DFT results

formula  space group  case  functional  remark  result
bare, unpassivated (100) TiN  -  surface Ti atom (bonded to 5 N, and to N of the adsorbate; 0.1 Å below the adsorbate-free surface's top heavy atom; one of 2 alike) beside intact adsorbed SiMe2(NMe2)2, surface concentration Γ = 0.86 nm⁻²  r²SCAN on r²SCAN+rVV10 geometries  -  ground-state QTAIM charge of Ti 1.85 e
TiN(001)/monoclinic HfO2(010)/TiN(001) capacitor with excess oxygen (3.7 atoms/nm²)  -  Ti atom (bonded to 1 O at 2.00 Å and 5 N at 2.03 to 2.22 Å; in the electrode's outer plane) in a stack  DFT-r2SCAN  one small model of the interface  ground-state QTAIM charge of Ti 2.02 e
SrTiO3  Pm-3m  cubic perovskite structure  DFT-r2SCAN  -  Bader charge of Ti (on the site beside 6 O) 2.33 e; Bader charge of O (on the site beside 2 Ti) -1.32 e; Bader charge of Sr (on the site beside 12 O) 1.62 e
bare C54-TiSi2(001)  -  Ti atom (in Cl3Ti; bonded to 3 Cl, and to 2 Si and 2 Ti of the surface) of reacted TiCl4 (split into Cl3Ti (on Si and Ti) and Cl (on Ti)), coverage 0.64 per nm²  r²SCAN on r²SCAN+rVV10 geometries  the thin slab distorts; the surface is metastable, as it has a lower form; other products may be lower  ground-state QTAIM charge of Ti 1.43 e; Ti Bader charge (core-hole state, incl. hole charge) 1.07 e; number of electrons gained by the adsorbate on core-hole formation from Bader analysis, which overestimates the charge transfer 1.28
pristine (101) facet of anatase TiO2  -  surface Ti atom (bonded to 4 O, and to 2 F of the adsorbate; 0.6 Å below the adsorbate-free surface's top heavy atom) beside reacted F2 (split into 2 × F (on Ti)), surface concentration Γ = 0.86 nm⁻²  r²SCAN on r²SCAN+rVV10 geometries  other products may be lower  ground-state QTAIM charge of Ti 2.38 e
one Ti atom on free-standing monolayer 1H-MoS2 with one S vacancy in the upper face  -  where it lands from below  r²SCAN+rVV10  -  electrons lost by Ti according to Bader charge analysis 1.32 e; Hirshfeld atomic spin moment, Ti 1.82 μ_B; M_tot 4 μ_B; shortest titanium–sulfur distance 2.38 Å; shortest titanium–molybdenum distance 2.98 Å
added Ti atom in a-Ta2N  -  atom relaxed after insertion at the largest voids, unweighted mean over sites  DFT-r2SCAN  a learned potential made the glass  Bader charge of Ti at its equilibrium site 1.35 e; volume of the Bader basin of Ti at its resting site 9.4 Å^3; Ti magmom, relaxed site 0.0 μ_B; nearest-neighbor distance of Ti in the relaxed structure 2.00 Å
added Ti atom in a-Ta50C25N25  -  atom relaxed after insertion at the largest voids, unweighted mean over sites  DFT-r2SCAN  a learned potential made the glass  Bader charge of Ti at its equilibrium site 1.44 e; volume of the Bader basin of Ti at its resting site 9.2 Å^3; Ti magmom, relaxed site 0.0 μ_B; nearest-neighbor distance of Ti in the relaxed structure 2.08 Å
p(2×2) asymmetric-dimer reconstruction of clean Si(100)  -  Ti atom (bonded to 4 N, and to 2 Si of the surface) of intact adsorbed Ti(NMe2)4, surface concentration Γ = 0.85 nm⁻²  r²SCAN on r²SCAN+rVV10 geometries  partly dissociated, with a bond stretched by over 18%; less sure, as electrons probably drifted into a level that the hole pulls down  Ti Bader charge (core-hole state, incl. hole charge) 1.55 e; number of electrons gained by the adsorbate on core-hole formation from Bader analysis, which overestimates the charge transfer 0.77
cubic AlIr  No. 221  titanium on an aluminum site at an antiphase domain boundary lying on (110), shift vector 1/2[1-11], laterally offset from the ideal fault structure  DFT-r2SCAN  -  net atomic charge of Ti from Bader analysis, site nearest the fault plane 1.59 e; shortest interatomic distance from Ti at the site adjacent to the fault plane (closest site) 2.538 Å; Bader charge of Ti far from the fault 1.61 e; Ti nearest-neighbour distance far from the fault plane 2.604 Å; relaxation volume far from the fault 3.3 Å^3
amorphous HfO2 sandwiched between Ti3AlC(001) electrodes  -  Ti atom (bonded to 2 O at 2.02 to 2.54 Å, 1 C at 2.14 Å and 3 Al at 2.76 to 3.12 Å; in the electrode's outer plane) in a stack  DFT-r2SCAN  one small model of the interface; the stack's own moments are left out  ground-state QTAIM charge of Ti 1.38 e
single Ti atom on free-standing graphene with a 3-atom vacancy cluster (trivacancy)  -  at the site where it adsorbs  r²SCAN+rVV10  -  electrons lost by Ti according to Bader charge analysis 1.79 e; Hirshfeld atomic spin moment, Ti 0.00 μ_B; M_tot 0 μ_B; shortest titanium–carbon distance 1.99 Å
single Ti atom on free-standing ML 1H-WS2 with a pair of nearest-neighbour vacant S columns  -  at the site where it adsorbs  r²SCAN+rVV10  -  electrons lost by Ti according to Bader charge analysis 1.17 e; Hirshfeld atomic spin moment, Ti 0.00 μ_B; M_tot 0 μ_B; shortest titanium–sulfur distance 2.50 Å; shortest titanium–tungsten distance 2.54 Å
one Ti atom on unsupported monolayer hexagonal BN containing a Stone-Wales defect  -  adsorption from the upper side, relaxed  r²SCAN+rVV10  the atom heals the defect  electrons lost by Ti according to Bader charge analysis 0.92 e; Hirshfeld atomic spin moment, Ti 1.89 μ_B; M_tot 2 μ_B; shortest titanium–nitrogen distance 2.18 Å; shortest titanium–boron distance 2.19 Å
hexagonal Ru  No. 194  substitutional Ti  DFT-r2SCAN  -  QTAIM atomic charge q(Ti) 1.45 e; Ti magnetic moment 0.0 μ_B; relaxation volume 1.8 Å^3; closest Ti-Ru contact 2.66 Å
one Ti atom on free-standing pristine hexagonal bilayer SiO2  -  where it lands  r²SCAN+rVV10  -  electrons lost by Ti according to Bader charge analysis 0.15 e; Hirshfeld atomic spin moment, Ti 3.67 μ_B; M_tot 4 μ_B; shortest titanium–oxygen distance 2.45 Å
non-crystalline InGaZnO4 carrying 6.9 OH per nm² of surface  -  Ti atom (in Cl3Ti; bonded to 3 Cl, and to 2 O of the surface) of the adsorbed product of the step O-H* + TiCl4 → O-TiCl3* + HCl, surface concentration Γ = 0.86 nm⁻²  r²SCAN on r²SCAN+rVV10 geometries  one small patch, and a learned potential made the glass; the surface is metastable, as it has a lower form; the product may have lower forms; less sure, as electrons probably drifted into a level that the hole pulls down  Ti Bader charge (core-hole state, incl. hole charge) 1.87 e; number of electrons gained by the adsorbate on core-hole formation from Bader analysis, which overestimates the charge transfer 0.62
TiN(001)/amorphous Ta2O5/TiN(001) with an excess of 5.2 O atoms nm⁻²  -  Ti atom (bonded to 1 O at 1.80 Å and 5 N at 2.13 to 2.35 Å; in the electrode's outer plane) in a stack  DFT-r2SCAN  one small model of the interface  ground-state QTAIM charge of Ti 2.08 e
clean Mo(110)  -  Ti atom (in Cl2Ti; bonded to 2 Cl, and to 4 Mo of the surface) of reacted TiCl4 (split into Cl2Ti (on Mo) and 2 × Cl (on Mo)), surface concentration Γ = 0.89 nm⁻²  r²SCAN on r²SCAN+rVV10 geometries  other products may be lower  ground-state QTAIM charge of Ti 1.30 e; Ti Bader charge (core-hole state, incl. hole charge) 0.92 e; number of electrons gained by the adsorbate on core-hole formation from Bader analysis, which overestimates the charge transfer 1.30
AlAs  F-43m  Ti on Al's site at the intrinsic stacking fault on (111), charge +1  DFT-r2SCAN  -  net atomic charge of Ti from Bader analysis, site nearest the fault plane 1.57 e; shortest interatomic distance from Ti at the site adjacent to the fault plane (closest site) 2.478 Å; Bader charge of Ti far from the fault 1.56 e; Ti nearest-neighbour distance far from the fault plane 2.475 Å
a-HfO2/a-SiO2 capacitor with TiN(001) top and bottom electrodes and an extra 1.7 O atoms per nm²  -  Ti atom (bonded to 6 N at 1.89 to 2.28 Å; bonded to the added N; in the electrode's outer plane against the amorphous HfO2) at N on O's site (2.0 Å into the amorphous HfO2 from the electrode's outer plane) in a stack  DFT-r2SCAN  one small model of the interface  ground-state QTAIM charge of Ti 1.99 e
GaP  F-43m  Ti on Ga's site at the antiphase boundary on (110), after sliding sideways from the ideal structure, charge +1  r²SCAN (VASP)  -  net atomic charge of Ti from Bader analysis, site nearest the fault plane 1.4 e; minimum Ti–P separation for the site nearest the fault plane 2.367 Å; Ti off-site displacement (site nearest the fault plane) 0.22 Å; Bader charge of Ti far from the fault 1.6 e; distance from Ti to its nearest P neighbor in the bulk-like region far from the fault 2.388 Å; Ti off-site displacement (far from the fault plane) 0.01 Å